Simulation summary

CaScBi (I4/mmm, #139) by r²SCAN+rVV10 => shear modulus 31.7 GPa, elastic modulus 78.3 GPa, negative ratio of transverse to axial strain 0.23, volumetric mass density 5.69 g/cm³, bulk modulus of elasticity 49.0 GPa, Ranganathan–Ostoja-Starzewski anisotropy index 0.20
Co₇Zn (Fm-3m, #225) by r²SCAN => heat of formation 0.05 eV per atom
Y3ScPd4 (Pmmm) by r²SCAN => single-crystal elastic constant C11 152 GPa, single-crystal elastic constant C12 74.6 GPa, single-crystal elastic constant C13 72.5 GPa, single-crystal elastic constant C22 149 GPa, single-crystal elastic constant C23 83.4 GPa, single-crystal elastic constant C33 145 GPa
Ba₂MnSbSe₅ (Cmc2₁, #36) by r²SCAN+rVV10 => absolute value of the spin moment μS at the Mn site (SOC included) 3.89 μB, net spin magnetisation including spin-orbit coupling 4.01 μB per formula unit